Computed values

We ran r2SCAN+rVV10 on monoclinic GaBN2 [C2/m] and found that its volume is 11.1 Å³/atom.

We ran rev-vdW-DF2 on rhombohedral Ge2S3H2 [R-3] (ε_biax = -1.5% in the (0001) plane) and found that its volume is 20.2 Å³/atom.

We ran r2SCAN+D3(BJ) on trigonal CdHg7S6Se2 [P3m1] and found that its computed band gap is 0.00 eV.

We ran PET-OMat-S (machine-learned potential) on tetragonal La5YSe4 [I4/m] and found that its shear modulus (Hill average) is 18.10 GPa, its Young's modulus (Hill average) is 48.52 GPa, its elastic constant C11 is 90.57 GPa, its elastic constant C12 is 30.68 GPa, its elastic constant C13 is 22.51 GPa and its elastic constant C33 is 125.0 GPa.

When Li2Ti3NbO8 [P4332] is calculated with PET-OMat-S (machine-learned potential), the volume is 11.1 Å³/atom.

We ran r2SCAN meta-GGA on trigonal WTi2Se6 [P-31m] and found that its computed band gap is 0.00 eV.

We ran HISS on tetragonal HgCoC4N4Se4 [I-4] (ε_biax = -1.6% in the (001) plane) and found that its electron effective mass is 3.82 m_e.

We ran TASK on C7H8Cl2O4 [C2] (at 8 GPa) (remark: doubtful) and found that its hole mass (harmonic mean over directions) is 4.893 m_e.